Calculations on a 2D sheet of GaInS₂ (-0.5% biaxial strain in its plane) with optB86b-vdW yield an electron effective mass of 0.23 electron masses.
Calculations on Hf₂S₃Se [P3m1] with LDA yield an electron effective mass of 0.50 electron masses.
With GLLB-SC, we obtain for Cs₂Se₂Te [Cmc2₁] (+1.6% uniaxial strain along [010]) an electron effective mass of 0.52 electron masses.
With LDA, we obtain for Mo₃Se₃Te₅W [P3m1] (+2.25% shear strain between [1-100] and [0001]) an electron effective mass of 0.47 electron masses.
With revPBE, we obtain for LuNbO₄ [P4̄m2] (remark: doubtful) an electron effective mass of 0.64 electron masses.
With LDA, we obtain for SrAl2HfO6 [R32] (at 8 GPa) an electron effective mass of 0.79 electron masses.
Calculations on B₂I₈Mg [P3̄m1] with PBEsol+D3 yield an electron effective mass of 0.38 electron masses.
Calculations on Cd₂SSe [P3m1] (+0.8% biaxial strain in the (10-10) plane) with PBE yield an electron effective mass of 0.08 electron masses.